Calculated properties

Calculations on Ru substituting for Ga in InGaAl2P4 in Pmm2 (1 in 4) with PBEsol (remark: doubtful: the moment doesn't fit the electron count, so bands are partly filled on this k-mesh) yield a total magnetization of the cell of 0.778 Bohr magnetons and a largest on-site spin moment of 0.270 Bohr magnetons. Calculations on a neutral O vacancy (next to 1 Ca and 1 Sn) in Ba4CaSn3O12 in Im-3m (40-atom cell, from the pure elements) with MACE-MPA-0 (machine-learned potential) yield a formation energy of -0.12 eV. With HISS+SOC, we obtain for NaTaBr6 in No. 12 (remark: doubtful) a conduction-band effective mass of 1.51 m₀. With r2SCAN+D3(BJ), we obtain for NdOBr in No. 129 a net spin moment of 1.00 μ_B/atom. With PBEsol, we obtain for Rb6BiAsS8 in No. 215 a birefringence n_∥ − n_⊥ relative to the optic axis of 0.000. With LDA, we obtain for Br at the I position (Br_I) (site 1 of 2) in a sheet of ZrI2 (1 in 24) (remark: doubtful: it includes the strain energy of another functional's geometry) a substitution energy E_sub of -0.49 eV. With EAM (force field), we obtain for Fe4Pt2Ni in No. 107 (remark: doubtful: it relaxed to a cell whose proportions differ from the given one's by over 8%) a volume of 12.0 A^3/atom. With PBEsol, we obtain for Bi substituting for Ga (3-fold site) in FeGa3 in P42/mnm (1 in 24) a computed gap between the highest occupied and lowest unoccupied levels of 0.119 eV. Calculations on a (110)-oriented Sc2IrAl surface in No. 123 (7.0 Å film) with r²SCAN yield an average distance from each atom to its closest neighbor of 2.778 Å, a geometric slab thickness excluding atomic radii of 4.782 Å and a closest atom–atom distance of 2.645 Å. Calculations on Ti2Ir3Sn2 in No. 160 with optB88-vdW (remark: doubtful: it includes the strain energy of another functional's geometry) yield a formation enthalpy of -0.43 eV/atom. Calculations on neutral O in an interstitial position (O_i) in Y5Ni2Te in No. 69 (32-atom cell) with OFR2 yield a DOS within ~0.4 eV of E_F of 0.909 states/eV per atom. Calculations on BaTlAs in No. 156 with r²SCAN yield a hole conductivity effective mass (directional harmonic mean) of 0.320 m₀. With LAK, we obtain for Al2NP in R3m a hole conductivity effective mass (directional harmonic mean) of 0.393 m₀. Calculations on a neutral missing Rh atom (v_Rh) (site 2 of 2) in Rh2PtAl in No. 119 (32-atom cell) with HSE06 yield a DOS within ~0.4 eV of E_F of 0.588 states/eV per atom. Calculations on a (010)-oriented ordered ZnSe0.5Te0.5 surface in No. 8 (10.4 Å film) with r²SCAN yield an electron affinity of 3.43 eV. Calculations on SrSiVBiO8 in No. 143 with r²SCAN yield a maximum zone-centre vibrational frequency of the computational cell of 968.6 cm-1. Calculations on a (0001)-oriented Ta3Mo4 surface in No. 166 (13.0 Å film) with SCAN+rVV10 (remark: doubtful: it includes the strain energy of another functional's geometry) yield an E_surf of 3.84 J/m^2. With r²SCAN, we obtain for neutral Ir on the Ag site (Ir_Ag) in Sc4Ir3Ag in No. 166 (32-atom cell) a mean outward NN displacement Δr around the defect of -0.041 Å and a maximum host-atom displacement of 0.046 Å. Calculations on Ca3Au9Sn2 in No. 12 with PET-MAD-S 1.6 (machine-learned potential) (remark: doubtful: it relaxed to a cell whose proportions differ from the given one's by over 8%) yield a formation enthalpy of -0.51 eV/atom. Calculations on SnCSi6 in I212121 with PET-MAD-S 1.6 (machine-learned potential) (remark: doubtful: the cell and its end members may not have kept one structure) yield an energy relative to the composition-weighted average of CSi3 and SnSi3 in their P-4m2 forms of 84.76 meV/atom. With r²SCAN, we obtain for a neutral missing Sc atom (v_Sc) in Sc3Ru3Ge2Si in No. 189 (27-atom cell) a mean outward NN displacement Δr around the defect of -0.102 Å and a maximum host-atom displacement of 0.324 Å. With SevenNet-0+D3(BJ) (machine-learned potential), we obtain for a neutral missing P atom (v_P) (site 1 of 7) in InGa4Al2P7 in No. 160 (42-atom cell, from the pure elements) a formation energy of 2.02 eV. With HSE06, we obtain for O at the C position (O_C) (site 2 of 3) in Ti6C5F in No. 12 (1 in 20) a DOS within ~0.4 eV of E_F of 0.256 states/eV per atom. Calculations on HfPtS3Se in No. 6 with rVV10 yield a lowest optical-branch frequency at the BZ center (negative for an imaginary mode) of 62.11 cm-1. With PET-OMAD-S (machine-learned potential), we obtain for CsRb3Sr4Sb4 in I4mm a formation enthalpy of -0.78 eV/atom. Calculations on Pt3Cu4Al in No. 160 with PBEsol yield a formation enthalpy of -0.10 eV/atom. Calculations on NaScPb2O6 in No. 146 with r²SCAN yield a lattice parameter along the a axis of 5.586 Å and a c lattice constant of 14.74 Å. With HSE03, we obtain for Bi substituting for Sb in Y2Pt9Sb in P4/mmm (1 in 4) a DOS within ~0.4 eV of E_F of 0.401 states/eV per atom. With r²SCAN, we obtain for Nb at the vanadium position (Nb_V) in VIr2Co in No. 123 (1 in 8) a DOS within ~0.4 eV of E_F of 0.606 states/eV per atom. With r²SCAN, we obtain for a neutral missing Ge atom (v_Ge) (next to 2 Ge and 2 Si) in Ge3Si8C in No. 8 (36-atom cell) a DOS within ~0.4 eV of E_F of 0.102 states/eV per atom. With PBEsol+D3(BJ), we obtain for a (100)-oriented NpAl4 surface in No. 74 (8.8 Å film) (remark: not the ground state; doubtful: it includes the strain energy of another functional's geometry) an E_surf of 1.97 J/m^2. Calculations on the (001) surface of BaSO4 in Pnma (10.7 Å film) with vdW-DF3-opt2 yield an electron affinity of 1.85 eV.